Simulation summary

Compound; Space group; Theory; Remark; Energy of mixing ΔE_mix (reference states: LiGaS2 and LiGaSe2, both in space group R3m) [meV per atom]
monoclinic LiGaSeS; Cm; r2SCAN meta-GGA; doubtful: it includes the strain energy of another functional's geometry; 5.498